bare α-Al2O3(0001), ordered monolayer of the thiol C2H6S (R-SH → RS* + H*, R = ethyl, H* on a surface anion); rev-vdW-DF2 (remark: this kind of calculation missed its lab check); grafting density giving the lowest per-molecule energy (of 2.56, 3.41 and 5.11) 2.56 molecules/nm²
bare Cu(100) surface, ordered monolayer of the amine C8H19N (R-NH2 → RNH2*, R = octyl); optB88-vdW on rev-vdW-DF2 geometries (remark: this kind of calculation missed its lab check; at one density or more, not every molecule is bonded to the surface); grafting density giving the lowest per-molecule energy (of 3.94, 4.51 and 5.26) 3.94 molecules/nm²
bare W(110) surface, ordered monolayer of the phosphonic acid C11H25O3P (R-PO(OH)2 → RPO3H* + ½ H2, R = undecyl); BEEF-vdW on rev-vdW-DF2 geometries (remark: this kind of calculation missed its lab check); grafting density giving the lowest per-molecule energy (of 3.54, 4.04 and 4.72) 4.72 molecules/nm²
bare Cu2O(111), ordered monolayer of the carboxylic acid C11H5F17O2 (R-COOH → RCOO* + H*, R = 1H,1H,2H,2H-perfluorodecyl, H* on a surface anion); rev-vdW-DF2 (remark: this kind of calculation missed its lab check; a non-stoichiometric surface may be more stable; at one density or more, includes a rearrangement of the surface; at one density or more, protons moved, so the layer isn't quite the equation's product; at one density or more, the reference surface relaxed to a lower form); grafting density giving the lowest per-molecule energy (of 1.61, 2.15 and 3.23) 3.23 molecules/nm²
bare Ru(0001) surface, ordered monolayer of the thiol C2H6S (R-SH → RS* + ½ H2, R = ethyl); r2SCAN+rVV10 on rev-vdW-DF2 geometries (remark: this kind of calculation missed its lab check); grafting density giving the lowest per-molecule energy (of 3.97, 4.54 and 5.29) 4.54 molecules/nm²
bare Mo(110), ordered monolayer of the phosphonic acid C12H11O3P (R-PO(OH)2 → RPO3H* + ½ H2, R = biphenyl-4-yl); optB88-vdW on rev-vdW-DF2 geometries (remark: this kind of calculation missed its lab check); grafting density giving the lowest per-molecule energy (of 3.58, 4.09 and 4.77) 4.77 molecules/nm²
bare monoclinic HfO2(-111), ordered monolayer of the thiol C11H24OS (R-SH → RS* + H*, R = 11-hydroxyundecyl, H* on a surface anion); optB88-vdW on rev-vdW-DF2 geometries (remark: this kind of calculation missed its lab check; at one density or more, protons moved, so the layer isn't quite the equation's product); molecular surface concentration (2.29 or 4.58, whichever has the lower energy per molecule) 2.29 molecules/nm²
WO$_3$(001) (monoclinic, clean surface), ordered monolayer of the sulfonic acid C18H38O3S (R-SO3H → RSO3* + H*, R = octadecyl, H* on a surface anion); rev-vdW-DF2 (remark: this kind of calculation missed its lab check; at one density or more, protons moved, so the layer isn't quite the equation's product); molecular surface concentration (1.84 or 3.69, whichever has the lower energy per molecule) 3.69 molecules/nm²